Computed values

r2SCAN run on rhombohedral ThPuP2 (thorium plutonium phosphide) [R-3m, #166] finished: wavelength of the reflectance dip = 620 nm, dip reflectance = 29 %
r²SCAN+rVV10 run on cubic La4As3 (lanthanum arsenide) [I-43d, #220] finished: wavelength of the reflectance dip = 550 nm, dip reflectance = 27 %